First-principles data

[r2SCAN meta-GGA] Ta3WC3 [R3m]: theoretical density = 15.07 g/cm^3, E_compound − E_competing phases = 39 meV per atom, atomisation energy per atom = 8.36 eV atom⁻¹, density of states at the Fermi energy = 0.27 per eV per atom
[r2SCAN meta-GGA] AgNbSe2 [P63mc]: theoretical density = 7.18 g/cm^3, E_compound − E_competing phases = 71 meV per atom, atomisation energy per atom = 4.27 eV atom⁻¹, density of states at the Fermi energy = 0.05 per eV per atom
[DFT (PBE)] Hf₅Sn₂S₁₂ [C2/m]: theoretical density = 5.03 g/cm^3, E_compound − E_competing phases = 37 meV per atom, atomisation energy per atom = 5.26 eV atom⁻¹
[r2SCAN+D4] P2Br2Cl5 [R3]: theoretical density = 2.37 g/cm^3, E_compound − E_competing phases = 39 meV per atom
[r2SCAN meta-GGA] Hg3AlF6 [R-3m]: theoretical density = 7.14 g/cm^3, E_compound − E_competing phases = 127 meV per atom, atomisation energy per atom = 3.26 eV atom⁻¹
[DFT (PBE)] ScNi₂Ga [Pnma]: theoretical density = 6.53 g/cm^3, E_compound − E_competing phases = 63 meV per atom, atomisation energy per atom = 4.58 eV atom⁻¹, density of states at the Fermi energy = 0.77 per eV per atom
[r2SCAN meta-GGA] NaZn₄Sb₃ [P6̄m2]: theoretical density = 5.37 g/cm^3, E_compound − E_competing phases = 18 meV per atom, atomisation energy per atom = 2.00 eV atom⁻¹, density of states at the Fermi energy = 0.04 per eV per atom
[r2SCAN+rVV10] Pt₅Bi₄Te₂ [P3̄m1]: theoretical density = 13.37 g/cm^3, E_compound − E_competing phases = 39 meV per atom, atomisation energy per atom = 4.44 eV atom⁻¹, density of states at the Fermi energy = 0.47 per eV per atom
[r2SCAN meta-GGA] NbV₆Ge₆ [P6/mmm]: theoretical density = 7.18 g/cm^3, atomisation energy per atom = 4.83 eV atom⁻¹, density of states at the Fermi energy = 0.574 per eV per atom
[r2SCAN meta-GGA] NaY(CN2)2 [C2/m]: theoretical density = 2.80 g/cm^3, atomisation energy per atom = 5.81 eV atom⁻¹
[r2SCAN meta-GGA] LuNbPd₂Sn₂ [I4̄2d]: theoretical density = 9.35 g/cm^3, E_compound − E_competing phases = -1 meV per atom, atomisation energy per atom = 4.91 eV atom⁻¹
[r2SCAN+rVV10] AgZn₂InTe₄ [I4̄]: theoretical density = 5.86 g/cm^3, E_compound − E_competing phases = 7 meV per atom, atomisation energy per atom = 2.82 eV atom⁻¹
[r2SCAN+U+rVV10] Rb₄Fe₃Cl₁₂ [I4/mmm]: theoretical density = 3.18 g/cm^3, E_compound − E_competing phases = -5 meV per atom
[r2SCAN+rVV10] NbI₄ [Cmc2₁]: theoretical density = 5.46 g/cm^3, E_compound − E_competing phases = 7 meV per atom, atomisation energy per atom = 3.08 eV atom⁻¹; vs lab value: density = 5.6 g/cm³ (orthorhombic, 298 K)
[r2SCAN meta-GGA] LiMnGaAs2 [P-4m2]: theoretical density = 4.43 g/cm^3, atomisation energy per atom = 3.18 eV atom⁻¹
[r2SCAN+U] CoOF [P4₂/m]: theoretical density = 5.02 g/cm^3